We ran HSEsol on the (10-10) surface of Y3FeAl3Sn2 (P-62m) (6.2 Å film) and found that its density of states within about 0.2 eV of the Fermi level is 0.525 states/eV per atom. We ran BEEF-vdW on a (10-10) slab of IrRhPd (P-3m1) (t_film = 9.4 Å) and found that its density of states within about 0.2 eV of the Fermi level is 1.495 states/eV per atom. When the (010) surface of IrNi5Zn6 (Cmmm) (6.1 Å film) is calculated with HSE06, the density of states within about 0.2 eV of the Fermi level is 0.353 states/eV per atom. When a (010) slab of Ca2GaSi (Amm2) (t_film = 8.8 Å) is calculated with r2SCAN, the density of states within about 0.2 eV of the Fermi level is 0.404 states/eV per atom. We ran HSE06 on HfSi2 (P6222) and found that its density of states within about 0.2 eV of the Fermi level is 0.287 states/eV per atom. We ran PBEsol on a (010) slab of Zr6C2O (Pnnm) (t_film = 8.5 Å) and found that its density of states within about 0.2 eV of the Fermi level is 1.014 states/eV per atom. We ran HSE12s on Pt2NiSi4 (R-3m) and found that its density of states within about 0.2 eV of the Fermi level is 0.267 states/eV per atom. We ran HISS on a (100) slab of Y4ScS4 (I4/m) (t_film = 8.4 Å) and found that its density of states within about 0.2 eV of the Fermi level is 0.479 states/eV per atom.